Simulation summary

| Compound | Space group | System | Method | Result |
|---|---|---|---|---|
| Tl2HfSe3 | P21/m | interstitial H, in the growth that favours it most | r2SCAN+rVV10 with HSE06 band edges | formation energy with Fermi level at valence band top (charge +1) 1.10 eV; formation energy with Fermi level at valence band top (charge -1) 1.96 eV |
| AuMg2Ca | Cmcm, no. 63 | (0 1 0) facet, Ca-terminated, with 2 Mg beneath | DFT-r2SCAN | work function 2.72 eV |
| Sr2Fe2OSe2F2 | I4/mmm | (103) surface, ending in FeO over Se, from the bulk band edges | DFT-r2SCAN | ionization potential 4.25 eV |
| TeSe2 | C2, no. 5 | (1 0 0) facet, Se-terminated, with Te beneath | r2SCAN+rVV10 | outer atoms move out from slab middle (Se) 0.04 Å |